orthorhombic Cu2CdGeSe2Te2 (Fmm2) by PBEsol => density of electronic states g(E) within roughly 0.4 eV on either side of the Fermi level 0.144 states/eV per atom
Hf2TiSe2Te4, sheet by HSE06 => density of electronic states g(E) within roughly 0.4 eV on either side of the Fermi level 0.141 states/eV per atom